hcp Au (space group P63/mmc) was studied in r2SCAN+SOC, where its density of states within about 0.2 eV of the Fermi level equals 0.303 states/eV per atom.
PbSc2GeO6 (space group R3) was studied in HISS, where its mean electron effective mass equals 0.82 electron masses.
Ag2CuSiTe4 (space group I-42m) was studied in DFT-HSE06, where its volume equals 28.9 Å³ per atom.
Cd2GeSn3Se6 (space group C2/m) was studied in DFT-r2SCAN, where its density equals 6.244 g/cm³, its mean distance to the nearest neighbour equals 2.917 Å, its lattice constant a equals 13.06 Å, its lattice constant b equals 5.850 Å, its lattice constant c equals 8.272 Å and its β of the conventional cell equals 108.4 °.